{"compound": "tetragonal NaBaAlWO6", "space_group": "No. 131", "method": "r²SCAN", "shear modulus μ [GPa]": 105, "Young modulus [GPa]": 264}
{"compound": "trigonal CoBr2(01-13) surface", "space_group": "No. 164", "method": "r2SCAN+rVV10", "E_surf [J m-2]": 0.44}
{"compound": "orthorhombic Ni4SnAs3", "space_group": "No. 63", "method": "r²SCAN", "ΔH_f [eV per atom]": -0.27}
{"compound": "cubic Pb2Cu2O7", "space_group": "No. 227", "method": "r2SCAN+U", "shear modulus μ [GPa]": 75, "Young modulus [GPa]": 196}
{"compound": "SrZn2AsP", "space_group": "P3m1", "method": "r²SCAN", "magnetic moment [Bohr magnetons per atom]": 0.00}
{"compound": "orthorhombic ZrV2O5", "space_group": "No. 63", "method": "r2SCAN+U", "ΔH_f [eV per atom]": -2.97}
{"compound": "monoclinic Ni3Fe2O6", "space_group": "No. 12", "method": "r2SCAN+U", "ΔH_f [eV per atom]": -1.39}
{"compound": "monoclinic Sc3Hf4N8(20-1) surface", "space_group": "No. 12", "method": "r²SCAN", "E_surf [J m-2]": 1.43}
{"compound": "monoclinic Ca3TiO5", "space_group": "No. 12", "system": "NM calculation", "method": "r²SCAN", "calculated E_g (direct) [eV]": 0.15}
{"compound": "hexagonal Co2TiIn(10-11) surface", "space_group": "No. 194", "method": "r²SCAN", "E_surf [J m-2]": 1.90}
{"compound": "rhombohedral Y3N", "space_group": "No. 148", "method": "r²SCAN", "ΔH_f [eV per atom]": -0.91}
{"compound": "rhombohedral BaIn2BiSb", "space_group": "No. 166", "system": "start: HSE06", "method": "G0W0@HSE06 with spin-orbit coupling", "classification margin from one-shot GW [eV]": 0.68, "signed inversion gap at the G0W0 level (negative when bands are inverted) [eV]": -0.90, "lasting inversion energy from one-shot GW [eV]": -0.68}
{"compound": "K9Ti9SbTe17", "space_group": "P3m1", "method": "r²SCAN", "remark": "the magnetic order is undecided", "magnetic moment [Bohr magnetons per atom]": 0.22}
{"compound": "orthorhombic K4BN2Cl", "space_group": "No. 43", "method": "r²SCAN", "volume per atom [Å3/atom]": 26.6}
{"compound": "rhombohedral Hf3GeC2", "space_group": "No. 166", "method": "r²SCAN", "magnetic moment [Bohr magnetons per atom]": 0.00}
{"compound": "orthorhombic CsPbBi", "space_group": "No. 36", "system": "NM calculation", "method": "r²SCAN", "density [g/cm³]": 6.82, "energy of cohesion [eV per atom]": 2.31}